r2SCAN on HSE06 geometries predicts that Tc replacing Ge (Tc_Ge) in rutile GeO₂ (charge 0, spin 3/2, about D2h symmetry, nucleus: Ge with 6 O at 1.86 to 1.92 Å, 2.92 Å from the atom with the most spin, mean of 2 alike) (remark: the isotropic part lacks core polarization) has a ⁷³Ge Fermi contact hyperfine interaction of -11.6 MHz and a b(⁷³Ge) (hyperfine tensor with A∥ = a + 2b) of -0.25 MHz.
r2SCAN+rVV10//rev-vdW-DF2 gives CCHCHC* → CHCHC* + C* on Rh(100) (remark: the same calculation in rev-vdW-DF2 missed its lab check) an intrinsic activation energy of the surface step, from the adsorbed reactant of 1.30 eV.
DFT-r2SCAN predicts that Li diffusing interstitially in ZrB₂ [P6/mmm] (remark: not checked against measurements; may not be converged with the cell's size) has a transition-state solution energy of Li, highest saddle, vs. elemental bulk Li of 6.80 eV.
DFT-r2SCAN gives cleavage fracture on a (011̄2) plane decorated with Ca_Al substitutional defects in Al₂O₃ [R3̄c] (corundum-type structure, 2.05 Ca per nm² or 1 per 2 primitive cells of the plane, neutral cell, cut between atomic planes 1.35 Å apart, with O outermost on both sides) an unrelaxed E_sep (opening δ = 0.25 Å) of 0.553 J m-2, an unrelaxed E_sep (opening δ = 0.4 Å) of 1.126 J m-2, an unrelaxed E_sep (opening δ = 0.45 Å) of 1.323 J m-2, an unrelaxed E_sep (opening δ = 0.65 Å) of 2.071 J m-2, an unrelaxed E_sep (opening δ = 0.9 Å) of 2.841 J m-2 and an unrelaxed E_sep (opening δ = 1.4 Å) of 3.796 J m-2.
DFT-HSE06 predicts that an Cl-decorated regular Si-Si bond near the Si₄O₅N₂/Si(001) interface (1.0 Å into the Si from interface 1) (remark: one site in one model; a metastable level; the passivant doesn't stay bonded at the defect; the defect moves or rebonds away from this site; its rebonding leaves an atom further out short of a bond; this method missed its lab check) has an energy of the 0/-1 charge transition level above the valence-band maximum of silicon of 0.22 eV.
PBEsol ΔSCF on r2SCAN+rVV10 geometries gives a surface Zn atom (bonded to 3 S, and to O of the adsorbate; 0.3 Å below the adsorbate-free surface's top heavy atom) beside intact adsorbed acetylacetone (enol) on bare zinc-blende ZnS(110) (coverage 0.82 per nm²) (remark: its lab check passed, but had no case like this) a ΔE_B(Zn 2p3/2) relative to the substrate line of -0.05 eV.
DFT-r2SCAN gives S-doped GaAlAs₂ (P-4m2, 1.4×10²¹ cm⁻³, 6.25% of As sites substituted) (ordered alloy, periodic array of neutral dopants, at the undoped r2SCAN lattice, no spin-orbit coupling) (remark: not checked against measurements) a CBM-referenced Gamma-valley energy of the dopant-free host of 0.074 eV, a Δ(E_Γ − E_c) of the Γ conduction valley on doping of -0.117 eV, an energy of the conduction valley at 0.94 of the way from Γ to M relative to the band edge in the undoped host of 0.303 eV and a shift on doping of the conduction valley located 0.94 of the way from Γ to M relative to the conduction band minimum of 0.055 eV.
DFT-r2SCAN gives a pair made of Mg replacing Si and vanadium replacing Si in 4H-SiC [P6₃mc] (4H polytype, charge +1, Cs symmetry, local vibrational mode: the 2nd highest of 4, mostly of atoms other than the defect's Mg, in a phonon gap) (remark: its lab check passed, but had no case like this) a Δω_harm (²⁴Mg → ²⁶Mg at the defect Mg) of -1.7 cm-1.
rev-vdW-DF2 on r2SCAN+rVV10 geometries gives the reaction Si-O + HCl → Si-Cl + H-O of one molecule with one Si-O bond in bond-switching model of amorphous SiO₂ at normal density (mean over 3 typical bonds) (remark: barely checked against measurements; the glass is a bond-switching model; probably about 0.2 eV too low, to judge by coupled cluster on molecules; at some sites the attacked bond doesn't fully break) a saddle-point energy (isolated molecule + pristine glass taken as zero) of 1.82 eV and an activation energy relative to the molecule's lowest-energy state next to the bond of 1.76 eV.
RPBE on r2SCAN geometries predicts that Fe in solid solution in W₂C [P3̄1m] (rich limits set by the pure elements or spontaneous vacancies, ignoring other compounds) (remark: not checked against measurements) has an activation energy for interstitial diffusion at equilibrium under W-rich conditions, referenced to the most stable site of 4.37 eV and an activation energy for interstitial diffusion at equilibrium under C-rich conditions, referenced to the most stable site of 4.42 eV.
PBEsol on HSE06 geometries predicts that a Mg–H defect pair (Mg_Hf–Hᵢ) in ordered Hf₀.₅Zr₀.₅O₂ [Pc] (polar orthorhombic phase, Hf and Zr in alternate (001) planes, charge 0, spin 1/2, about C1 symmetry, nucleus: O with 1 Hf at 2.00 Å, 1 Zr at 2.10 Å and 1 Mg at 2.13 Å, 2.65 Å from the atom with the most spin) (remark: this charge is never the stable one) has an isotropic ¹⁷O hyperfine constant A_iso of -7.92 MHz, an A_dip(¹⁷O) (A∥ = A_iso + 2A_dip) of -16.7 MHz, an eQV_zz/h at the ¹⁷O nucleus of -0.05 MHz and an integrated spin magnetization in the atom's Voronoi volume of 0.107 electrons.
transition-state theory on r2SCAN+rVV10 gives the reaction CH3* + H* → CH4(g) (recombinative desorption) at neighbouring atoms of two dimers in one row (Ge-CH3 and Sn-H) on otherwise bare Ge(001)-(2×1) (2.56 nm² cell) (remark: this method missed its lab check on barriers) a log10(k/s⁻¹) at 300 °C of -7.6, a log10(k/s⁻¹) at 400 °C of -4.5 and a log10(k/s⁻¹) at 500 °C of -2.2.
DFT-HSE06 gives C replacing O (C_O) in A-La₂O₃ (net spin 1 μB at charge -1 and 0 μB at charge -2) (remark: such values missed their lab check) an emission FWHM at 0 K for electron capture in charge state -1 of 0.41 eV.
DFT-r2SCAN gives O on Si's site at the Frank partial of interstitial type in Si [Fd-3m] (Burgers vector 1/3⟨111⟩, line along ⟨110⟩, fault plane (111), core structure: 5/7 ring, with every atom fourfold, one defect per 15.4 Å of line) a shortest bond length of O at the dislocation core in the 0 charge state of 1.71 Å, a Löwdin charge on O at the dislocation core in charge state 0 of -0.76 e, a distance of the lowest-energy site from the dislocation core centre, charge state 0 of 0.9 Å and an excess Voronoi volume, in the undecorated dislocation core, of the lowest-energy site for defect charge 0 of -2.9 %.
rev-vdW-DF2 on r2SCAN+rVV10 geometries predicts that single Pb atom on free-standing ML 1T-SnS₂ with a top-bottom S vacancy pair at the shortest possible separation (remark: the same calculation in r2SCAN+rVV10 missed its lab check) has a −ΔE_ads at the most stable site, relative to the free atom of 3.46 eV, a saddle-point energy for permeation relative to the free atom of -1.81 eV, a lowest-energy-site energy with respect to an adatom on the pristine monolayer of -0.82 eV and a saddle-point energy for permeation through the sheet, relative to an adatom on the pristine sheet of 0.84 eV.
DFT-r2SCAN gives a freestanding 1.39-nm-thick (0001)-oriented thin film of Ti [P6₃/mmc] (6 atomic layers) (remark: magnetic here, unlike the bulk, perhaps spuriously; functionals differ widely on its moments) a highest atom-resolved magnetic moment of 0.90 Bohr magnetons, an algebraically smallest magnetic moment on any atom (largest moment defined as positive) of -0.28 Bohr magnetons and a sum of local magnetic moments per 6-atom cell of 1.32 Bohr magnetons.